r2SCAN (VASP, relaxed) gives B for Si in plane 3 (site 1, with 4 Si as neighbours) at a contact of amorphous Ti0.50Si0.50 on Si, sample 22 an E_seg (bulk → site) of -0.343 eV, a change in n-type Schottky barrier height of 0.612 eV and a volume change on adding the dopant of -9.76 Å³.
PET-MAD (a learned potential, unrelaxed) gives B for Si in plane 4 (site 2, with 3 Ge and 1 Si as neighbours) at a contact of amorphous Ti0.50(Si,Ge)0.50 on Si0.5Ge0.5, sample 2 an E_seg (bulk → site) of -0.0217 eV.
r2SCAN (VASP, relaxed) gives the Al-doped a-Ti0.33(Si,Ge)0.67/Si0.5Ge0.5 contact (sample 4, dopant on Ge site 4 in plane 3, next to 1 Ti, 1 Ge and 3 Si) an E_seg (bulk → site) of -0.544 eV, a change in n-type Schottky barrier height of 0.501 eV and a volume change on adding the dopant of 1.37 Å³.
PET-MAD (a learned potential, unrelaxed) predicts that wide sample 2 of an amorphous Ti0.50Si0.50 contact on Si with Se at interstitial site 1 of the film (neighbours: 2 Ti, 5 Si) has an E_seg (bulk → site) of -1.11 eV.
r2SCAN (VASP, relaxed) predicts that the In-for-Si substitution in layer 4 of a-Ti0.50(Si,Ge)0.50/Si0.5Ge0.5 interface sample 17 (site 1, NN: 2 Ge + 2 Si) has an E_seg (bulk → site) of -0.326 eV, a change in n-type Schottky barrier height of 0.768 eV and a volume change on adding the dopant of 4.50 Å³.
HSE06 + SOC predicts that the Sb-for-Si substitution in layer 5 of a-Ti0.33(Si,Ge)0.67/Si0.5Ge0.5 interface sample 4 (site 1, NN: 1 Ge + 3 Si) has an E_seg (bulk → site) of -0.229 eV and a change in n-type Schottky barrier height of -0.974 eV.
PET-MAD (a learned potential, unrelaxed) gives In for Si in plane 3 (site 4, with 4 Si as neighbours) at a contact of amorphous Ti0.62Si0.38 on Si, sample 1 an E_seg (bulk → site) of -0.434 eV.
HSE06 + SOC gives wide sample 9 of an amorphous Ti0.50(Si,Ge)0.50 contact on Si0.5Ge0.5 with Ga in place of Si at site 2 of atomic layer 1 (neighboring atoms: 1 Ti, 1 Ge and 3 Si) an E_seg (bulk → site) of -0.831 eV and a change in n-type Schottky barrier height of 0.0268 eV.
HSE06 + SOC gives the arsenic dopant replacing silicon at film site 10, next to 4 Ti and 4 Si atoms, in sample 6 of an amorphous Ti0.50Si0.50 contact to silicon an E_seg (bulk → site) of -0.566 eV and a change in n-type Schottky barrier height of -0.0282 eV.
r2SCAN (VASP, relaxed) predicts that Ga for Si in plane 1 (site 5, with 1 Ti and 4 Si as neighbours) at a contact of amorphous Ti0.50Si0.50 on Si, wide sample 6 has an E_seg (bulk → site) of -1.01 eV, a change in n-type Schottky barrier height of 0.0527 eV and a volume change on adding the dopant of 6.33 Å³.
HSE06 + SOC gives Sn in a void of the film (site 1, with 1 Ti and 8 Si as neighbours) at a contact of amorphous Ti0.50Si0.50 on Si, sample 1 an E_seg (bulk → site) of 0.00125 eV and a change in n-type Schottky barrier height of -0.00238 eV.
PET-MAD (a learned potential, unrelaxed) predicts that In substituting for Si in atomic layer 1 of the interface between amorphous Pt0.50Si0.50 and Si (site 1, coordinated by 2 Pt and 2 Si, sample 3) has an E_seg (bulk → site) of 0.109 eV.
PET-MAD (a learned potential, unrelaxed) predicts that the P-for-Si substitution in layer 1 of wide a-Ti0.50Si0.50/Si interface sample 4 (site 6, NN: 4 Ti + 3 Si) has an E_seg (bulk → site) of -0.431 eV.
r2SCAN (VASP, relaxed, spin orbit: False) gives sample 1 of the junction between amorphous Ti0.50Si0.50 and the underlying Si with one Sb atom in an interstice of the film (site 1, coordination shell of 1 Ti and 8 Si) an E_seg (bulk → site) of -0.398 eV, a change in n-type Schottky barrier height of 0.000826 eV and a volume change on adding the dopant of 17.6 Å³.
PET-MAD (a learned potential, unrelaxed) gives S for Ge in plane 4 (site 5, with 1 Ge and 3 Si as neighbours) at a contact of amorphous Ti0.50(Si,Ge)0.50 on Si0.5Ge0.5, wide sample 3 an E_seg (bulk → site) of -0.465 eV.
r2SCAN (VASP, relaxed) gives a-Ti0.33Si0.67/Si interface model 3 with Al_Si in plane 2 (site 1, 4 Si in the first shell) an E_seg (bulk → site) of -0.521 eV, a change in n-type Schottky barrier height of 0.199 eV and a volume change on adding the dopant of -4.13 Å³.
HSE06 + SOC gives the P-doped a-Ti0.33(Si,Ge)0.67/Si0.5Ge0.5 contact (sample 4, dopant on Ge site 5 of the film, next to 3 Ti, 2 Ge and 1 Si) an E_seg (bulk → site) of -1.42 eV and a change in n-type Schottky barrier height of -0.0706 eV.
r2SCAN (VASP, relaxed) predicts that the amorphous Ti0.50(Si,Ge)0.50 contact to Si0.5Ge0.5 with Si replaced by As at film site 8 (sample 15, neighbouring atoms 5 Ti, 2 Ge and 2 Si) has an E_seg (bulk → site) of -0.632 eV, a change in n-type Schottky barrier height of -0.081 eV and a volume change on adding the dopant of 3.40 Å³.
HSE06 + SOC gives S_Si in the film at the a-Ti0.50Si0.50/Si interface (wide sample 9, site 8, coordination: 5 Ti, 3 Si) an E_seg (bulk → site) of -2.26 eV and a change in n-type Schottky barrier height of -0.004 eV.
r2SCAN (VASP, relaxed) gives a-Co0.50Si0.50/Si interface model 2 with Se_Si in plane 2 (site 1, 4 Si in the first shell) an E_seg (bulk → site) of -1.47 eV, a change in n-type Schottky barrier height of -0.594 eV and a volume change on adding the dopant of 3.93 Å³.
r2SCAN (VASP, relaxed) predicts that C for Si in the film (site 6, with 6 Ti, 1 Ge and 1 Si as neighbours) at a contact of amorphous Ti0.33(Si,Ge)0.67 on Si0.5Ge0.5, sample 2 has an E_seg (bulk → site) of -0.821 eV, a change in n-type Schottky barrier height of -0.189 eV and a volume change on adding the dopant of -9.47 Å³.
r2SCAN (VASP, relaxed, force limit: 0.01) predicts that a-Mo0.33Si0.67/Si interface model 3 with Sn_Si in plane 4 (site 1, 4 Si in the first shell) has an E_seg (bulk → site) of 0.259 eV, a change in n-type Schottky barrier height of -0.0582 eV and a volume change on adding the dopant of 6.60 Å³.